First-principles data

* Hf3 O8 Sn1 [P-43m, #215]: DFT-LDA volume 10.6 Å³/atom
* H2 Li2 O1 S1 [Pmn21, #31]: PBE0 volume 11.1 Å³/atom
* F3 Rb1 Ta1 [Pm-3m, #221], -0.75% isotropic strain within the (001) plane: hybrid DFT (HSE06) calculated band gap 0.00 eV
* MgAgAs-type ErPtSb: DFT (r2SCAN) volume 23.4 Å³/atom
* Co1 Mg2 Pt1 Sb2 [P-4m2, #115]: HISS (remark: doubtful) energy of mixing from MgCoSb and MgPtSb in the F-43m structure -10.55 meV/atom
* YZr2Rh [P4mm]: DFT (PBEsol) (remark: doubtful) phonon-limited resistivity at 300 K 104.7 μΩ cm
* Al1 As1 In2 P3 Sb1 [Pm, #6]: DFT (PBEsol) (remark: doubtful: the cell and its end members may not have kept one structure) energy of mixing from In3AlP3As and Sb3AlP3As in the Amm2 structure 95.72 meV/atom
* ordered Ga0.25Al0.75N [P-4m2, #115]: DFT (r2SCAN) lowest optical phonon at the zone centre (negative if imaginary) 190.1 cm⁻¹, mean lattice thermal conductivity at 300 K 125.2 W/(m K), lattice thermal conductivity across the c axis at 300 K 149.2 W/(m K), lattice thermal conductivity along the c axis at 300 K 77.14 W/(m K), mean lattice thermal conductivity at 300 K with a single isotope of each element 129.9 W/(m K)